Simulation summary

formula; symmetry; functional; result
ScRhIn; Cmcm; r2SCAN; "principal component of the electric field gradient at the scandium site -0.87 ×10²¹ V/m²; asymmetry parameter η of the Sc EFG tensor 0.36; magnitude of C_Q(Sc) 4.65 MHz; frequency of the uppermost Sc NQR line 0.983 MHz; principal component of the electric field gradient at the rhodium site -0.87 ×10²¹ V/m²; asymmetry parameter η of the Rh EFG tensor 0.74"
C₆H₁₈MgN₄O₁₂S₂; #2; r2SCAN+rVV10; "principal component of the electric field gradient at the magnesium site -0.45 ×10²¹ V/m²; asymmetry parameter η of the Mg EFG tensor 0.36; magnitude of C_Q(Mg) 2.16 MHz; frequency of the uppermost Mg NQR line 0.631 MHz; principal component of the electric field gradient at the sulfur site -1.05 ×10²¹ V/m²; asymmetry parameter η of the S EFG tensor 0.26"
SrCa3Rh8; R3m; r2SCAN; "principal component of the electric field gradient at the strontium site -0.05 ×10²¹ V/m²; asymmetry parameter η of the Sr EFG tensor 0.28; magnitude of C_Q(Sr) 0.367 MHz; frequency of the uppermost Sr NQR line 0.061 MHz"
BrCl; #63; r2SCAN+rVV10; "principal component of the electric field gradient at the bromine site 125 ×10²¹ V/m²; asymmetry parameter η of the Br EFG tensor 0.08; magnitude of C_Q(Br) 936 MHz; frequency of the uppermost Br NQR line 469 MHz; principal component of the electric field gradient at the chlorine site -26.0 ×10²¹ V/m²; asymmetry parameter η of the Cl EFG tensor 0.57"
Zn2GaTe4; I-42m; r2SCAN+rVV10; "principal component of the electric field gradient at the zinc site 0.10 ×10²¹ V/m²; asymmetry parameter η of the Zn EFG tensor 0.00; magnitude of C_Q(Zn) 0.299 MHz; frequency of the uppermost Zn NQR line 0.090 MHz; principal component of the electric field gradient at the gallium site 0.50 ×10²¹ V/m²; asymmetry parameter η of the Ga EFG tensor 0.00"
Ca₂RhSi₂ (calcium rhodium silicide); #12; r2SCAN; "principal component of the electric field gradient at the rhodium site -5.16 ×10²¹ V/m²; asymmetry parameter η of the Rh EFG tensor 0.46"
C₂₄H₃₂CuN₈O₄S₂; #2; r2SCAN+rVV10; "principal component of the electric field gradient at the copper site -11.3 ×10²¹ V/m²; asymmetry parameter η of the Cu EFG tensor 0.39; magnitude of C_Q(Cu) 60.1 MHz; frequency of the uppermost Cu NQR line 30.8 MHz; principal component of the electric field gradient at the sulfur site 21.3 ×10²¹ V/m²; asymmetry parameter η of the S EFG tensor 0.06"
AuSnTe₃ (gold tin telluride); #2; r2SCAN+rVV10; "principal component of the electric field gradient at the tin site -11.0 ×10²¹ V/m²; asymmetry parameter η of the Sn EFG tensor 0.40"
C₅H₉N₂NaO₆; #2; r2SCAN+rVV10; "principal component of the electric field gradient at the sodium site 0.92 ×10²¹ V/m²; asymmetry parameter η of the Na EFG tensor 0.58; magnitude of C_Q(Na) 2.31 MHz; frequency of the uppermost Na NQR line 1.22 MHz"
Ag₂ZnBr₂Cl₂; #31; r2SCAN+rVV10; "principal component of the electric field gradient at the bromine site -15.7 ×10²¹ V/m²; asymmetry parameter η of the Br EFG tensor 0.75; magnitude of C_Q(Br) 118 MHz; frequency of the uppermost Br NQR line 64.0 MHz"
Sc₄Pt₃Ge (scandium platinum germanide); #166; r2SCAN; "principal component of the electric field gradient at the germanium site -2.10 ×10²¹ V/m²; asymmetry parameter η of the Ge EFG tensor 0.00; magnitude of C_Q(Ge) 9.94 MHz; frequency of the uppermost Ge NQR line 1.66 MHz"
GdRh4B4; P42/nmc; r2SCAN; "principal component of the electric field gradient at the gadolinium site -11.7 ×10²¹ V/m²; asymmetry parameter η of the Gd EFG tensor 0.00; magnitude of C_Q(Gd) 359 MHz; frequency of the uppermost Gd NQR line 179 MHz; principal component of the electric field gradient at the rhodium site -2.98 ×10²¹ V/m²; asymmetry parameter η of the Rh EFG tensor 0.56"
Cs2(N3)Cl; P4/mbm; r2SCAN+rVV10; "principal component of the electric field gradient at the cesium site -1.58 ×10²¹ V/m²; asymmetry parameter η of the Cs EFG tensor 0.00; magnitude of C_Q(Cs) 0.131 MHz; frequency of the uppermost Cs NQR line 0.028 MHz; principal component of the electric field gradient at the chlorine site 0.187 ×10²¹ V/m²; asymmetry parameter η of the Cl EFG tensor 0.01"
Rb₂SmYSe₄ (rubidium samarium yttrium selenide); #10; r2SCAN+rVV10; "principal component of the electric field gradient at the yttrium site 1.25 ×10²¹ V/m²; asymmetry parameter η of the Y EFG tensor 0.18"
CaBi2O3(TeO3); R3; r2SCAN; "principal component of the electric field gradient at the calcium site 0.114 ×10²¹ V/m²; asymmetry parameter η of the Ca EFG tensor 0.00; magnitude of C_Q(Ca) 0.112 MHz; frequency of the uppermost Ca NQR line 0.024 MHz; principal component of the electric field gradient at the tellurium site -47.9 ×10²¹ V/m²; asymmetry parameter η of the Te EFG tensor 0.00"
Cu₈GeSe₆; #9; r2SCAN; "principal component of the electric field gradient at the germanium site 1.49 ×10²¹ V/m²; asymmetry parameter η of the Ge EFG tensor 0.82; magnitude of C_Q(Ge) 7.05 MHz; frequency of the uppermost Ge NQR line 1.11 MHz"
MoH5C9O3F3; P1; r2SCAN+rVV10; "principal component of the electric field gradient at the molybdenum site -4.23 ×10²¹ V/m²; asymmetry parameter η of the Mo EFG tensor 0.97; magnitude of C_Q(Mo) 2.25 MHz; frequency of the uppermost Mo NQR line 0.598 MHz"
Fr₂HgCl₂F₂; #139; r2SCAN+rVV10; "principal component of the electric field gradient at the francium site 10.7 ×10²¹ V/m²; asymmetry parameter η of the Fr EFG tensor 0.00; principal component of the electric field gradient at the chlorine site 15.2 ×10²¹ V/m²; asymmetry parameter η of the Cl EFG tensor 0.00; magnitude of C_Q(Cl) 30.0 MHz; frequency of the uppermost Cl NQR line 15.0 MHz"
RaSrLaBiO₆; #2; r2SCAN; "principal component of the electric field gradient at the radium site -10.3 ×10²¹ V/m²; asymmetry parameter η of the Ra EFG tensor 0.93; principal component of the electric field gradient at the strontium site -7.34 ×10²¹ V/m²; asymmetry parameter η of the Sr EFG tensor 0.22; magnitude of C_Q(Sr) 54.1 MHz; frequency of the uppermost Sr NQR line 8.99 MHz"
Ti₅Nb intermetallic; #65; r2SCAN; "principal component of the electric field gradient at the niobium site 2.67 ×10²¹ V/m²; asymmetry parameter η of the Nb EFG tensor 0.78; magnitude of C_Q(Nb) 20.7 MHz; frequency of the uppermost Nb NQR line 3.27 MHz"
Nb4ZnGaC2; P-6m2; r2SCAN; "principal component of the electric field gradient at the zinc site -7.93 ×10²¹ V/m²; asymmetry parameter η of the Zn EFG tensor 0.00; magnitude of C_Q(Zn) 23.4 MHz; frequency of the uppermost Zn NQR line 7.02 MHz; principal component of the electric field gradient at the gallium site -14.0 ×10²¹ V/m²; asymmetry parameter η of the Ga EFG tensor 0.00"
KHgI₃ (potassium mercury iodide); #33; r2SCAN+rVV10; "principal component of the electric field gradient at the potassium site -0.48 ×10²¹ V/m²; asymmetry parameter η of the K EFG tensor 0.33; magnitude of C_Q(K) 0.693 MHz; frequency of the uppermost K NQR line 0.353 MHz"
C₁₃H₁₁AgClN₃; #2; r2SCAN+rVV10; "principal component of the electric field gradient at the silver site -25.0 ×10²¹ V/m²; asymmetry parameter η of the Ag EFG tensor 0.29; principal component of the electric field gradient at the chlorine site 8.97 ×10²¹ V/m²; asymmetry parameter η of the Cl EFG tensor 0.22; magnitude of C_Q(Cl) 17.7 MHz; frequency of the uppermost Cl NQR line 8.93 MHz"
Ag₄Au₃Ga intermetallic; #71; r2SCAN; "principal component of the electric field gradient at the gallium site 1.68 ×10²¹ V/m²; asymmetry parameter η of the Ga EFG tensor 0.62; magnitude of C_Q(Ga) 6.96 MHz; frequency of the uppermost Ga NQR line 3.69 MHz"
BaCoNb₂O₈ (barium cobalt niobium oxide); #2; r2SCAN+U; "principal component of the electric field gradient at the barium site -19.9 ×10²¹ V/m²; asymmetry parameter η of the Ba EFG tensor 0.30; magnitude of C_Q(Ba) 113 MHz; frequency of the uppermost Ba NQR line 57.6 MHz; principal component of the electric field gradient at the cobalt site -13.4 ×10²¹ V/m²; asymmetry parameter η of the Co EFG tensor 0.72"
La₂FePtO₆ (lanthanum iron platinum oxide); #2; r2SCAN+U; "principal component of the electric field gradient at the lanthanum site -13.9 ×10²¹ V/m²; asymmetry parameter η of the La EFG tensor 0.77; magnitude of C_Q(La) 69.4 MHz; frequency of the uppermost La NQR line 13.9 MHz; principal component of the electric field gradient at the iron site 15.3 ×10²¹ V/m²; asymmetry parameter η of the Fe EFG tensor 0.13"
NaCuHfTeSe₂; #63; r2SCAN; "principal component of the electric field gradient at the sodium site 0.25 ×10²¹ V/m²; asymmetry parameter η of the Na EFG tensor 0.65; magnitude of C_Q(Na) 0.634 MHz; frequency of the uppermost Na NQR line 0.339 MHz; principal component of the electric field gradient at the copper site -1.01 ×10²¹ V/m²; asymmetry parameter η of the Cu EFG tensor 0.98"
Zr₂SiP₃; #115; r2SCAN; "principal component of the electric field gradient at the zirconium site -3.00 ×10²¹ V/m²; asymmetry parameter η of the Zr EFG tensor 0.70; magnitude of C_Q(Zr) 12.8 MHz; frequency of the uppermost Zr NQR line 3.54 MHz; principal component of the electric field gradient at the silicon site -8.25 ×10²¹ V/m²; asymmetry parameter η of the Si EFG tensor 0.00"
TaCoAu intermetallic; #63; r2SCAN; "principal component of the electric field gradient at the tantalum site 8.56 ×10²¹ V/m²; asymmetry parameter η of the Ta EFG tensor 0.79; magnitude of C_Q(Ta) 656 MHz; frequency of the uppermost Ta NQR line 131 MHz; principal component of the electric field gradient at the cobalt site 3.65 ×10²¹ V/m²; asymmetry parameter η of the Co EFG tensor 0.60"
LaRh₂Cu₂B (lanthanum rhodium copper boride); #35; r2SCAN; "principal component of the electric field gradient at the boron site -0.65 ×10²¹ V/m²; asymmetry parameter η of the B EFG tensor 0.33; magnitude of C_Q(B) 0.636 MHz; frequency of the uppermost B NQR line 0.324 MHz"
Na2ZnO2; P21/c; r2SCAN; "principal component of the electric field gradient at the zinc site 7.51 ×10²¹ V/m²; asymmetry parameter η of the Zn EFG tensor 0.73; magnitude of C_Q(Zn) 22.1 MHz; frequency of the uppermost Zn NQR line 6.13 MHz"
ZnCo₄Se₈ (zinc cobalt selenide); #216; r2SCAN; "principal component of the electric field gradient at the zinc site 0.00 ×10²¹ V/m²; principal component of the electric field gradient at the cobalt site -1.28 ×10²¹ V/m²; asymmetry parameter η of the Co EFG tensor 0.00; magnitude of C_Q(Co) 13.0 MHz; frequency of the uppermost Co NQR line 2.78 MHz"